DFT results

Calculations on H in an interstitial position (H_{i}) in diniobium nitride (P-31m, trigonal) (another low-lying interstitial site, hydrogen adjacent to 6 niobium and 2 nitrogen atoms, 2.17 Å from the nearest niobium position in the perfect crystal) with r²SCAN yield a closest H-Nb contact of 2.18 Å and a closest H-N contact of 2.53 Å.